Computed values

Calculations on triclinic K2NiNp3O12 (space group P-1) with r2SCAN+U yield a field gradient Vzz (K) of -0.69 ×10²¹ V/m², a field gradient's asymmetry (K) of 0.44, a quadrupole coupling size (K) of 1.01 MHz, a highest NQR line (K) of 0.521 MHz, a field gradient Vzz (Ni) of -2.96 ×10²¹ V/m² and a field gradient's asymmetry (Ni) of 0.42.